First-principles data

Calculations on P on the Si site at the Σ11 (113)[1-10] symmetric tilt grain boundary in fluorite CoSi2 (energetically preferred site, 0.94 nm² of boundary area per solute atom) with DFT (r2SCAN) yield a shortest P-Co distance from the solute of 2.16 Å, a shortest P-Si distance from the solute of 2.18 Å, a Bader charge of the P solute of -0.92 e and a Voronoi volume of the P solute of 13.1 Å³.